HSE06 run on elemental silicon (Si), substitutional magnesium impurity (Mg_Si), charge -1, spin 1/2, about C3v symmetry, nucleus: Si with 4 Si at 2.34 to 2.36 Å, 6.17 Å from the atom with the most spin, mean of 3 alike (remark: the isotropic part lacks core polarization) finished: ²⁹Si HFC Axx (principal value of smallest magnitude) = -2.90 MHz, intermediate-magnitude principal value of the ²⁹Si hyperfine tensor = -3.08 MHz, ²⁹Si A-tensor eigenvalue of greatest magnitude = -10.2 MHz